With DFT-PBEsol, we obtain for a (110) film of MgYPt2 (about 7 Å thick, with Al for the outermost Mg) a mean distance to the closest neighbouring atom of 2.706 Å, a thickness d from the bottommost to the topmost atom of 5.248 Å and a d$_{NN}$ between a substituted site and the rest of the film of 2.582 Å.
With DFT-r2SCAN, we obtain for an Ag$_{5}$Cu$_{4}$(110) slab (space group I4/mmm) (8.0 Å film) (remark: doubtful) an average DOS within approximately ±0.2 eV of the Fermi level of 0.313 states/eV per atom.
With DFT-HSE06, we obtain for Ge substituting for Sc (Ge$_\text{Sc}$) in wolframite-type scandium tantalate (1 in 4) a computed maximum bandgap in the neighbourhood of the Fermi energy of 4.047 eV and a computed energy separation between the highest filled and lowest empty states of 0.000 eV.
Calculations on Sr$_{4}$Mn$_{3}$ReSi$_{4}$ (space group I$\bar{4}$2m) with N12 yield an average DOS within approximately ±0.4 eV of the Fermi level of 0.742 states/eV per atom, an electron spin polarization in an energy window around E$_{F}$ of -8.83 % and a largest atomic spin magnetic moment of 2.073 μB.
With DFT-HSE06, we obtain for Sc$_{2}$C$_{3}$N$_{6}$ (space group R32) a density ρ of 2.319 g/cc, a mean distance to the closest neighbouring atom of 1.393 Å, an a of 5.966 Å, a unit-cell parameter c of 14.63 Å and an average distance between Sc and its 6 nearest neighbours of 2.213 Å.
With r2SCAN+D3(BJ), we obtain for the neutral Li interstitial (Li$_\text{i}$) in Hf$_{2}$ZrSnSe$_{8}$ (space group P2/m) (24-atom cell) an average DOS within approximately ±0.4 eV of the Fermi level of 0.169 states/eV per atom.
Calculations on a neutral Cu-on-Sn antisite defect (Cu$_\text{Sn}$) (site 1 of 2) in Au$_{4}$CuSn$_{3}$ (space group P$\bar{6}$m2) (32-atom cell) with DFT-r2SCAN yield an average DOS within approximately ±0.4 eV of the Fermi level of 0.388 states/eV per atom.
With DFT-PBEsol, we obtain for the (11-20) surface of NbCuSe2 (space group P63mc) (5.3 Å film) an average DOS within approximately ±0.2 eV of the Fermi level of 0.443 states/eV per atom.
With DFT-PBEsol, we obtain for LiNbSe$_{3}$ (space group R$\bar{3}$) an E$_{form}$ of -0.8 eV/atom.
With DFT-r2SCAN, we obtain for Zn substituting for Al (Zn$_\text{Al}$) in Rh$_{5}$Al (space group Cmmm) (1 in 6) an average DOS within approximately ±0.4 eV of the Fermi level of 1.102 states/eV per atom.
With DFT-r2SCAN, we obtain for a Sr$_{3}$Au$_{2}$Sn$_{2}$(001) slab (space group C2/m) (22.7 Å film) a workfunction of 3.3 eV.
Calculations on Si substituting for As (Si$_\text{As}$) in AsP$_{3}$ (space group R3m) (1 in 16) with rVV10 yield an a of 3.457 Å, a unit-cell parameter c of 25.16 Å, an average distance from the dopant site to its 3 nearest neighbors of 2.329 Å and a ΔV/V (per-atom volumes) of -1.319 %.
With r2SCAN+rVV10, we obtain for a NiAsO$_{4}$(110) slab (space group I4$_{1}$md) (13.2 Å film) an E$_{vac}$ − E$_{CBM}$ of 7.4 eV.
With HISS, we obtain for a neutral Pd-on-Ga antisite (site 3 of 3) in Ca2Pd3AuGa4 (space group P-4m2) (30-atom cell) an average DOS within approximately ±0.4 eV of the Fermi level of 0.362 states/eV per atom.
Calculations on Ti2V2GaS8 (space group Imm2) with DFT-PBEsol yield an E$_{form}$ of -1.2 eV/atom.
Calculations on ZrFe$_{4}$Si$_{2}$ (space group P4$_{2}$/mnm) with PBEsol+SOC yield a total magnetic moment per atom of 0.8 μB/atom.